First-principles data

[r²SCAN+rVV10] amorphous InGaZnO₄ with a surface OH density of 6.9 nm⁻², band of the Si-O stretch of OH bonded to Ga and Si (one mode per cell) at the reacting site after the step O-SiH2(NHtBu)* + H2O → O-SiH2(OH)* + tBuNH2 (earlier: SiH2(NHtBu)2 binds at O-H and loses NHtBu as tBuNH2), cell covering 1.2 square nanometres (remark: not checked against measurements; one small patch, and a learned potential made the glass; the product may have lower forms): infrared band strength per cell for out-of-plane polarisation = 60 km/mol
[r²SCAN+rVV10] amorphous SiO₂ with a surface OH density of 4.1 nm⁻², band of the rock of CH3 bonded to Si (the higher in wavenumber of 2 such; 2 modes per cell) at the reacting site after the step O-H* + SiMe3(OEt) → O-SiMe2(OEt)* + CH4, cell covering 1.5 square nanometres (remark: not checked against measurements; one small patch, and a learned potential made the glass; the product may have lower forms): infrared band strength per cell for out-of-plane polarisation = 45 km/mol
[rev-vdW-DF2] β-Si₃N₄(0001) functionalized with NH₂ at 6.0/nm² and NH at 6.0/nm², band of the symmetric N-H stretch of NH2 bonded to Si (one mode per cell) at the reacting site after the step Ru(chd)(CO)3 → Ru(chd)(CO)2* + CO (chd = 1,3-cyclohexadiene), cell covering 1.5 square nanometres (remark: not checked against measurements; the product may have lower forms): infrared band strength per cell for out-of-plane polarisation = 2.1 km/mol
[DFT (PBEsol)] hydroxylated α-Al₂O₃(0001) (15.3 bridging OH/nm²), band of the Si-O stretch of O bonded to two Al and Si (mixed with the bend of OH bonded to two Al; skeletal bend at Si bonded to three C and O; one mode per cell) at the reacting site before the step O-SiMe3* + TiCl4 → O-TiCl3* + SiMe3Cl (earlier: SiMe3(NMe2) binds at O-H and loses NMe2 as HNMe2), cell covering 1.4 square nanometres (remark: not checked against measurements): infrared band strength per cell for out-of-plane polarisation = 86 km/mol
[DFT (PBEsol)] hydroxyl-terminated monoclinic HfO₂(-111) with 2.3 terminal and 2.3 bridged OH per nm², band of the symmetric C-H stretch of CH3 bonded to Al (one mode per cell) at the reacting site after the step O-H* + AlMe3 → O-AlMe2* + CH4, cell covering 1.3 square nanometres (remark: not checked against measurements; the product may have lower forms): infrared band strength per cell for out-of-plane polarisation = 4.2 km/mol
[rev-vdW-DF2] AlN(10-10) fully covered with Al–NH₂ and N–H groups (one adsorbate per top-layer Al or N), band of the symmetric Hf-N stretch of NH2 bonded to Hf (one mode per cell) at the reacting site after the step N-H* + N-Hf(NH2)3* → (N)2Hf(NH2)2* + NH3 (earlier: HfCl4 binds at N-H and loses Cl as HCl, then NH3 replaces the grafted group's Cl with NH2, releasing HCl (three times)), cell covering 0.9 square nanometres (remark: not checked against measurements; the product may have lower forms; less sure, as it couples to atoms that were held): infrared band strength per cell for out-of-plane polarisation = 35 km/mol
[DFT (PBEsol)] H-saturated Si(100)-2×1 (two H per dimer, one on each Si), band of the symmetric C-H stretch of CH3 bonded to C (6 modes per cell) at the reacting site after the step Si-H* + Hf(NEt2)4 → Si-Hf(NEt2)3* + HNEt2, cell covering 1.2 square nanometres (remark: not checked against measurements; the product may have lower forms; rough, from few k-points): integrated IR absorption intensity per cell, summed over both in-plane polarisations = 120 km/mol
[DFT (PBEsol)] bare Mo(110), band of the antisymmetric C-H stretch of CH2 bonded to C and Ru (2 modes per cell) at the reacting site after the step Ru(dmbd)(CO)3 → Ru(dmbd)(CO)2* + CO* (dmbd = 2,3-dimethylbutadiene), 1.1 nm² cell (remark: not checked against measurements; the product may have lower forms): infrared band strength per cell for out-of-plane polarisation = 0.6 km/mol
[rev-vdW-DF2] bare iridium (111) substrate, band of the twist of CH2 bonded to C and Ir (mixed with the rock of CH3 bonded to C; one mode per cell) at the reacting site after the step ZnEt* → Zn* + Et* (earlier: ZnEt2 dissociates at its bond to Et), cell covering 1.0 square nanometres (remark: not checked against measurements; the product may have lower forms): infrared band strength per cell for out-of-plane polarisation = 0.1 km/mol
[DFT (PBEsol)] 2×1 reconstruction of clean Si₀.₅Ge₀.₅(001), band of the antisymmetric Si-H stretch of SiH2 bonded to two Si (one mode per cell) at the reacting site after the step Si2H6(g) → Si2H5* + H* (at the two atoms of one dimer (bare Si and bare Si)), cell covering 2.5 square nanometres (remark: not checked against measurements; the product may have lower forms): infrared band strength per cell for out-of-plane polarisation = 0.3 km/mol
[DFT (PBEsol)] Ge(100)-(2×1):H,OH (one of each per dimer, OH at the same end of every dimer in a row), band of the antisymmetric Hf-N stretch of N bonded to two C and Hf (mixed with the rock of CH3 bonded to N; symmetric N-C stretch of CH3 bonded to N; one mode per cell) at the reacting site after the step O-H* + Hf(NMe2)4 → O-Hf(NMe2)3* + HNMe2, cell covering 1.3 square nanometres (remark: not checked against measurements; another conformer than in r2SCAN+rVV10; the product may have lower forms; rough, from few k-points): integrated IR absorption intensity per cell, summed over both in-plane polarisations = 71 km/mol
[r²SCAN+rVV10] bare ruthenium (0001) substrate, band of the C-H stretch of CH3 bonded to N (the lower in wavenumber of 2 such; 2 modes per cell) at the reacting site before the step SiMe3* → SiMe2* + Me* (earlier: SiMe3(NMe2) dissociates at its bond to NMe2), cell covering 1.0 square nanometres (remark: not checked against measurements): infrared band strength per cell for out-of-plane polarisation = 5.6 km/mol
[DFT (PBEsol)] bare rhodium (111) substrate, band of the in-plane vibration of H bonded to three Rh (the higher in wavenumber of 2 such; one mode per cell) at the reacting site after the step N2H4 → NHNH2* + H* (N2H4 dissociates at a bond to H), cell covering 1.0 square nanometres (remark: not checked against measurements; the product may have lower forms): infrared band strength per cell for out-of-plane polarisation = 0.0 km/mol
[DFT (PBEsol)] otherwise clean Si0.25Ge0.75(001)-2×1, band of the Si-H stretch of SiH bonded to two Ge and Si (one mode per cell) at the reacting site before the step H* + H* → H2(g) (at neighbouring atoms of two dimers in one row (Si-H and Si-H)), 2.5 nm² cell (remark: not checked against measurements): infrared band strength per cell for out-of-plane polarisation = 13 km/mol